Formula, Space group, Method, Result
MgAg6Sn, P4/mmm, DFT-r2SCAN, PDOS(EF) of silver 4d orbitals per eV per atom of Ag 0.043; PDOS(EF) of tin 5s orbitals per eV per atom of Sn 0.090; PDOS(EF) of tin 5p orbitals per eV per atom of Sn 0.61
FeNi4Cu, Pmmm, DFT-r2SCAN, PDOS(EF) of iron 3d orbitals per eV per atom of Fe 0.55; PDOS(EF) of nickel 3d orbitals per eV per atom of Ni 1.36; PDOS(EF) of copper 3d orbitals per eV per atom of Cu 0.30
La2Au3ZnGe4, P-4m2, DFT-r2SCAN, PDOS(EF) of lanthanum 5d orbitals per eV per atom of La 0.38; PDOS(EF) of lanthanum 4f orbitals per eV per atom of La 0.097; PDOS(EF) of gold 5d orbitals per eV per atom of Au 0.10; PDOS(EF) of zinc 3d orbitals per eV per atom of Zn 0.010; PDOS(EF) of germanium 4s orbitals per eV per atom of Ge 0.036; PDOS(EF) of germanium 4p orbitals per eV per atom of Ge 0.29
FePd5Pt2, Pbam, DFT-r2SCAN, PDOS(EF) of iron 3d orbitals per eV per atom of Fe 0.37; PDOS(EF) of palladium 4d orbitals per eV per atom of Pd 0.81; PDOS(EF) of platinum 5d orbitals per eV per atom of Pt 0.89
Mg2Zn2In, P4/mbm, DFT-r2SCAN, PDOS(EF) of zinc 3d orbitals per eV per atom of Zn 0.007; PDOS(EF) of indium 5s orbitals per eV per atom of In 0.048; PDOS(EF) of indium 5p orbitals per eV per atom of In 0.51
La2Pd4Si3P, P4mm, DFT-r2SCAN, PDOS(EF) of lanthanum 5d orbitals per eV per atom of La 0.55; PDOS(EF) of lanthanum 4f orbitals per eV per atom of La 0.080; PDOS(EF) of palladium 4d orbitals per eV per atom of Pd 0.30; PDOS(EF) of silicon 3p orbitals per eV per atom of Si 0.37; PDOS(EF) of phosphorus 3p orbitals per eV per atom of P 0.22
NbNi9Si2, P4/mmm, DFT-r2SCAN, PDOS(EF) of niobium 4d orbitals per eV per atom of Nb 0.28; PDOS(EF) of nickel 3d orbitals per eV per atom of Ni 0.32; PDOS(EF) of silicon 3p orbitals per eV per atom of Si 0.30
YMgRh4Al2, P4/mmm, DFT-r2SCAN, PDOS(EF) of yttrium 4d orbitals per eV per atom of Y 0.16; PDOS(EF) of rhodium 4d orbitals per eV per atom of Rh 0.25; PDOS(EF) of aluminum 3p orbitals per eV per atom of Al 0.21
Ag4Au2In3, P-1, DFT-r2SCAN, PDOS(EF) of silver 4d orbitals per eV per atom of Ag 0.044; PDOS(EF) of gold 5d orbitals per eV per atom of Au 0.073; PDOS(EF) of indium 5s orbitals per eV per atom of In 0.12; PDOS(EF) of indium 5p orbitals per eV per atom of In 0.35
Ba2Cu4SnSb3, P-4m2, DFT-r2SCAN, PDOS(EF) of barium 5d orbitals per eV per atom of Ba 0.26; PDOS(EF) of copper 3d orbitals per eV per atom of Cu 0.13; PDOS(EF) of tin 5s orbitals per eV per atom of Sn 0.020; PDOS(EF) of tin 5p orbitals per eV per atom of Sn 0.48; PDOS(EF) of antimony 5s orbitals per eV per atom of Sb 0.026; PDOS(EF) of antimony 5p orbitals per eV per atom of Sb 0.40
La2Rh3Sb2, I2_13, DFT-r2SCAN, PDOS(EF) of lanthanum 5d orbitals per eV per atom of La 0.33; PDOS(EF) of lanthanum 4f orbitals per eV per atom of La 0.043; PDOS(EF) of rhodium 4d orbitals per eV per atom of Rh 0.34; PDOS(EF) of antimony 5s orbitals per eV per atom of Sb 0.016; PDOS(EF) of antimony 5p orbitals per eV per atom of Sb 0.43
Rb6I2BrCl2, C2/m, r2SCAN+rVV10, PDOS(EF) of iodine 5p orbitals per eV per atom of I 0.011; PDOS(EF) of bromine 4p orbitals per eV per atom of Br 0.006; PDOS(EF) of chlorine 3p orbitals per eV per atom of Cl 0.004